First-principles data

At the PBEsol level, W on the Cr site in tetragonal LaCrFeP2 (No. 119) (on 1 of 5 sublattice sites) shows a lattice constant a of 3.782 Å, a lattice constant c of 11.39 Å, a mean distance from the doped site to its 4 nearest neighbours of 2.343 Å and a change in volume per atom of 1.590 %.
According to HSE06, neutral antisite Nb on the In sublattice in hexagonal Nb4InSiC2 (No. 187) (calculated in a cell of 32 atoms) has a density of states within about 0.4 eV of the Fermi level of 0.331 states/eV per atom.
At the mBEEF level, Te on the Sb site in orthorhombic Cs2TlSb (No. 44) (on 1 of 9 sublattice sites) shows a theoretical widest gap near the Fermi level of 0.233 eV and a theoretical gap between filled and empty levels of 0.000 eV.
At the PBEsol+DMFT level, monoclinic La2Mn2CGe2 (No. 12) shows a largest lasting moment of a d shell in the paramagnet of 0.704 μB, a largest instantaneous moment of a d shell of 2.103 μB and a mass enhancement of the quasiparticles of 1.578.
At the r²SCAN level, the (001) surface of Au6CuAl2 (Fmmm) (12.4 Å film) (remark: doubtful) shows a density of states within about 0.2 eV of the Fermi level of 0.312 states/eV per atom.
At the HSE06+D3(BJ) level, a nanosheet of monoclinic HfSn4S9Se (No. 8) (2-layer slab) shows a theoretical smallest direct gap of 1.830 eV and a hole mass (harmonic mean over directions) of 0.316 m_e.
At the r2SCAN+D3(BJ) level, a nanosheet of monoclinic ZrTaSnSe6 (No. 8) (2-layer slab) shows a density of states within about 0.2 eV of the Fermi level of 0.243 states/eV per atom.
At the PBEsol+DMFT level, the monoclinic Mn3Zn2Ga2(100) surface (No. 12) (9.0 Å thin film) shows a largest lasting moment of a d shell in the paramagnet of 3.087 μB and a largest instantaneous moment of a d shell of 3.321 μB.
At the r²SCAN level, the orthorhombic HfRhSi(001) surface (No. 62) (11.1 Å thin film) shows a mean distance to the nearest neighbour of 2.511 Å, a distance between the film's outermost nuclei of 9.722 Å and a shortest distance between two atoms of 2.376 Å.
At the HSE03 level, the tetragonal Cs2CaCl2I2(100) surface (No. 139) (8.1 Å thin film) (remark: doubtful: it includes the strain energy of another functional's geometry) shows a surface energy of 0.18 J/m².
According to HSE12s+SOC, the tetragonal Ga5P4Sb(100) surface (No. 82) (4.4 Å thin film) has a theoretical band gap of 0.00 eV.
According to r2SCAN+rVV10, the monoclinic Pb4SnSe5(100) surface (No. 12) (18.6 Å thin film) has an electron affinity of 3.90 eV.
According to PBEsol, Fe on the Cr site (site 1 of 2) in rhombohedral Cr4BiSe8 (No. 166) (on 1 of 8 sublattice sites) has a lattice constant a of 7.111 Å, a lattice constant c of 20.52 Å, a mean distance from the doped site to its 6 nearest neighbours of 2.476 Å and a change in volume per atom of -0.821 %.
According to LDA, monoclinic Sc2SbAsS6 (No. 6) has a volume of 20.9 Å³ per atom.
At the HSE06+D3 level, a sheet of Cu2SnCl6 (R3) (1 layer) shows a mean distance to the nearest neighbour of 2.277 Å, a height between the outermost atoms of 2.912 Å and a lattice constant a of 6.421 Å.
At the r²SCAN level, Zn on the Cu site (next to 4 Al and 10 Cu) in trigonal Ru2Cu7Al3 (No. 156) (Zn doping level: 3.57%) shows a density of states within about 0.4 eV of the Fermi level of 0.480 states/eV per atom.
According to r2SCAN+D3(BJ)-ATM, Y4AlCl5 (C2/m) has a density of states within about 0.2 eV of the Fermi level of 0.334 states/eV per atom.
At the PBEsol+DMFT level, Nb on the Ge site (4-fold site) in tetragonal trigermanium tetranitride (Ge3N4) (No. 141) (on 1 of 12 sublattice sites) shows a largest lasting moment of a d shell in the paramagnet of 0.526 μB and a largest instantaneous moment of a d shell of 1.585 μB.
At the PBEsol level, Au on the Cu site in hexagonal SrNiCuSi (No. 187) (on 1 of 8 sublattice sites) shows a substitution energy of -0.20 eV.
At the PBEsol level, the monoclinic La6Co2N(010) surface (No. 12) (3.8 Å thin film) shows a density of states within about 0.2 eV of the Fermi level of 1.299 states/eV per atom.
According to PBEsol, Ni on the Hf site (4-fold site) in tetragonal Hf3Si2 (No. 127) (on 1 of 18 sublattice sites) has a density of states within about 0.4 eV of the Fermi level of 0.643 states/eV per atom.
At the LDA level, Re on the Mo site in D019 MoCo3 (Re doping level: 25%) shows a density of states within about 0.4 eV of the Fermi level of 1.004 states/eV per atom, a net spin moment of the cell of 0.000 μB and a largest spin moment on one atom of 0.000 μB.
At the HSE06 level, Sc3Hf2N4 (C2/m) (remark: doubtful: it includes the strain energy of another functional's geometry) shows a formation energy of -1.77 eV per atom.
According to r2SCAN+rVV10, S substituting for O (site 2 of 2) in a sheet of CoSb2O3Br2 (1 in 12) (remark: not the ground state; doubtful) has an electron affinity of 4.17 eV.
At the PET-MAD-S 1.6 (machine-learned potential) level, Ti2Te3 (C2/m) shows a formation energy of -0.84 eV per atom.
At the WC level, CrB-type nickel monoboride shows a density of states within about 0.4 eV of the Fermi level of 0.316 states/eV per atom.
At the WC level, monoclinic LiCu2TaSeS3 (No. 8) (remark: doubtful) shows a hole mass (harmonic mean over directions) of 0.823 m_e.
According to HSE06, the hexagonal CaAuAs(11-20) surface (No. 187) (10.8 Å thin film) has a density of states within about 0.2 eV of the Fermi level of 0.163 states/eV per atom.
According to r2SCAN+D3(BJ), F on the O site (site 2 of 3) in orthorhombic Ca3MgO4 (No. 47) (on 1 of 16 sublattice sites) has a theoretical widest gap near the Fermi level of 4.468 eV and a theoretical gap between filled and empty levels of 0.000 eV.
According to r²SCAN, the (11-20) surface of KBiTe2 (R-3m) (9.0 Å film) has a theoretical smallest direct gap of 1.644 eV.
According to HSE06, W on the Si site (site 1 of 3) in HP2-silicon(IV) sulfide (No. 14) (on 1 of 12 sublattice sites) has a lattice constant a of 7.485 Å, a lattice constant b of 7.588 Å, a lattice constant c of 15.46 Å, a mean distance from the doped site to its 4 nearest neighbours of 2.297 Å and a change in volume per atom of 2.701 %.
According to HSE06, the (100) surface of BaSr2Zn4 (Immm) (4.4 Å film) (remark: doubtful: it includes the strain energy of another functional's geometry) has a surface energy of 0.51 J/m².